Compound & Symmetry & System & Theory & Remark & Result \\
\hline
AuPTeI & Pmc21 & - & DFT (PBEsol) & - & crystal density 7.464 g cm⁻³; avg. NN distance r_NN 2.642 Å; unit-cell parameter a 3.888 Å; unit-cell parameter b 4.385 Å; unit-cell parameter c 12.59 Å; average bond length from Te to its 3 closest atoms 2.623 Å \\
hexagonal vanadium tantalum selenide VTaSe4 & P-6m2 & neutral Se vacancy (next to 3 V), 24-atom cell, μ_i = μ_i(pure element) & DFT (PBE) & doubtful: it includes the strain energy of another functional's geometry & defect formation enthalpy ΔH_f 1.83 eV \\
monoclinic Ti2Cl3I2Br & Pm & - & PBE+D3(BJ) & - & crystal density 3.905 g cm⁻³; avg. NN distance r_NN 2.513 Å; unit-cell parameter a 6.354 Å; unit-cell parameter b 5.891 Å; unit-cell parameter c 6.860 Å; conventional unit-cell parameter β 117.5 degrees \\
In6TeSe2S3 & Cm & - & PET-MAD-S 1.6+D3(BJ) (machine-learned potential) & - & formation energy from the elements -0.66 eV per atom \\
trigonal lanthanum scandium gallium telluride La3ScGa2Te9 & P31m & - & PET-MAD-S 1.6 (machine-learned potential) & doubtful: it includes the strain energy of another functional's geometry & formation energy from the elements -1.16 eV per atom \\
rhombohedral scandium zinc indium oxide ScZnInO4 & R3m & (11-20) facet, d_slab = 8.5 Å & DFT (r2SCAN) & doubtful: it includes the strain energy of another functional's geometry & surface energy 1.22 J/m2 \\
vacancy-ordered double perovskite cesium hexachlorostannate & Fm-3m & neutral Cl vacancy, 36-atom cell, μ_i = μ_i(pure element) & SevenNet-0+D3(BJ) (machine-learned potential) & - & defect formation enthalpy ΔH_f 1.72 eV \\
trigonal In3NP2 & P3m1 & (11-20) facet, d_slab = 7.9 Å & r2SCAN+D4 & - & calculated lowest direct bandgap 1.053 eV \\
hexagonal titanium & P6/mmm & (0001) facet, d_slab = 9.3 Å & DFT (PBEsol) & - & density of states within about 0.2 eV of the Fermi energy 1.077 states/eV per atom \\
ZrTiSi2 & Pmn21 & - & DFT (r2SCAN) & - & density of states within about 0.2 eV of the Fermi energy 0.266 states/eV per atom \\
alpha-diniobium carbide & Pnma & (100) facet, d_slab = 10.9 Å & DFT (r2SCAN) & - & surface energy 3.29 J/m2 \\
tetragonal Cs-K compound CsK & P4/mmm & (101) facet, d_slab = 11.7 Å & DFT (PBE) & - & WF 2.17 eV \\